crystal & case & functional & remark & (+5/+2) charge transition level above the a-InGaZn$_4$O$_7$ VBM [eV] \\
\hline
N on O's site near the interface of amorphous Al2O3 on amorphous InGaZn4O7 & 1.0 Å into the amorphous InGaZn4O7 from interface 1, at a site bonded to 1 Al + 2 Ga + 1 Zn & r2SCAN meta-GGA & one site in one model; the glass itself may hold the carrier; a nearby site is lower; a lower state of another sort isn't counted; includes a wider rearrangement of the stack; not converged with the cell's size; an unsure charge correction; the same calculation in HSE06 missed its lab check & 0.05 \\